DFT results

HSE06 gives Mg4La2PdPt (No. 38) a calculated electronic band gap of 0.00 eV.

GW (G0W0 from PBEsol) predicts that the (001) surface of Li3Ba2TaN4 (C2/c) (9.6 Å film) has a calculated electronic band gap of 2.19 eV.

HSE06 gives an ordered CaS0.8Se0.2(010) slab (No. 12) (4.0 Å thick layer) a calculated electronic band gap of 3.60 eV.

r²SCAN+D3(BJ)-ATM+SOC predicts that Ta4TiWMo10 (No. 65) has a calculated electronic band gap of 0.00 eV.